Computed values

LDA predicts that Hf3Al2B4 [R32] (+1.6% uniaxial strain along [1-100], other dimensions held) has a density of states within about 0.2 eV of the Fermi level of 0.125 states/eV per atom, an energy relative to the unstrained cell of 3.440 meV/atom and a uniaxial stress, positive in tension of 5.714 GPa.
r²SCAN predicts that In3Al2P2Bi3 [R3m] has a density of states within about 0.2 eV of the Fermi level of 0.067 states/eV per atom.
r2SCAN+SOC predicts that TiZrAs [I4/mmm] has a density of states within about 0.2 eV of the Fermi level of 0.495 states/eV per atom.
MS-B86bl predicts that Co2TaMg [P4/mmm] has a density of states within about 0.2 eV of the Fermi level of 0.510 states/eV per atom, a mean Fermi velocity of 3.750 10⁵ m/s, a spin polarisation near the Fermi level of 41.03 % and a largest spin moment on one atom of 0.928 μB.
r²SCAN gives Ag3Hg2 [C2/m] a density of states within about 0.2 eV of the Fermi level of 0.248 states/eV per atom.
r²SCAN predicts that Zr3MoIr2 [Cmmm] (on the lattice of Ti3MoIr2) has a density of states within about 0.2 eV of the Fermi level of 0.415 states/eV per atom.
SCAN+rVV10 gives VTl2F6 [Fm-3m] (-0.8% uniaxial deformation along [111]) (remark: doubtful: the average over energy may be far from the value at the Fermi level itself, and can even change the other way) a density of states within about 0.2 eV of the Fermi level of 0.872 states/eV per atom.
BEEF-vdW gives α-Ti (+1.8% shear, axes [0001] and [11-20]) a density of states within about 0.2 eV of the Fermi level of 1.168 states/eV per atom, a mean Fermi velocity of 2.596 10⁵ m/s, an energy relative to the unstrained cell of 0.859 meV/atom and a shear stress of 0.824 GPa.
GGA-PBEsol gives IrCuHf2 [Fm-3m] a density of states within about 0.2 eV of the Fermi level of 0.697 states/eV per atom, a shear modulus (Hill average) of 49.16 GPa, a Young's modulus (Hill average) of 135.4 GPa, an elastic constant C11 of 231.2 GPa, an elastic constant C12 of 160.5 GPa and an elastic constant C44 of 61.31 GPa.
LDA gives Zn4AuPt3 [P4/mmm] a density of states within about 0.2 eV of the Fermi level of 0.236 states/eV per atom.
GGA-PBEsol predicts that Al7Cu [Pmmm] (remark: doubtful) has a density of states within about 0.2 eV of the Fermi level of 0.381 states/eV per atom.
TM gives Sc4SbS4 [I4/m] a density of states within about 0.2 eV of the Fermi level of 0.283 states/eV per atom.
HSE gives VHf2N3 [Immm] a density of states within about 0.2 eV of the Fermi level of 0.143 states/eV per atom, a spin polarisation near the Fermi level of -31.26 % and a largest spin moment on one atom of 2.102 μB.
PBEsol+SOC gives Au3Mg [I4/mmm] (same cell size and shape as TiAu3) a density of states within about 0.2 eV of the Fermi level of 0.292 states/eV per atom and a mean Fermi velocity of 11.80 10⁵ m/s.
AM05 predicts that Cu3W [Pm-3m] (same cell size and shape as WRu3) has a density of states within about 0.2 eV of the Fermi level of 1.665 states/eV per atom, a mean Fermi velocity of 1.908 10⁵ m/s, a spin polarisation near the Fermi level of -26.26 % and a largest spin moment on one atom of 0.583 μB.
LAK gives PbSc [Cmcm] a density of states within about 0.2 eV of the Fermi level of 0.614 states/eV per atom and a mean Fermi velocity of 4.528 10⁵ m/s.